First-principles data

O_i at the SiO₂/Al₀.₂₅Ga₀.₇₅N interface for both polarities of Al₀.₂₅Ga₀.₇₅N, 5.7 Å into the amorphous SiO2 from interface 2, the N face, (000-1), of Al0.25Ga0.75N against SiO2, bonded to 1 O + 1 Si at charge +1, bonded to 1 Ga + 1 Si at charge -2 / HISS (remark: one site in one model; the same calculation in HSE06 missed its lab check) / ε(+1/0) − E_VBM, Al₀.₂₅Ga₀.₇₅N: 0.75 eV
Al vacancy close to the Si₃N₄/Al₀.₂₅Ga₀.₇₅N interface for the two polar orientations of Al₀.₂₅Ga₀.₇₅N, 3.9 Å inside Al₀.₂₅Ga₀.₇₅N from its N-polar (0001̄) interface with Si₃N₄ (interface 2), bonded to 4 N / DFT-r2SCAN (remark: one site in one model; one charge is only metastable; the defect moves or rebonds away from this site; the same calculation in HSE06 missed its lab check) / ε(+2/+1) − E_VBM, Al₀.₂₅Ga₀.₇₅N: -0.14 eV
N vacancy with 2 H atoms added near the interface between Al₂O₃ and Al₀.₂₅Ga₀.₇₅N(0001), at a depth of 1.5 Å in Al₀.₂₅Ga₀.₇₅N, measured from interface 1 between its Ga face (0001) and Al₂O₃ / DFT-r2SCAN (remark: one site in one model; a metastable level in HSE06; the same calculation in HSE06 missed its lab check) / ε(+1/0) − E_VBM, Al₀.₂₅Ga₀.₇₅N: 2.71 eV / ε(0/-1) − E_VBM, Al₀.₂₅Ga₀.₇₅N: 2.16 eV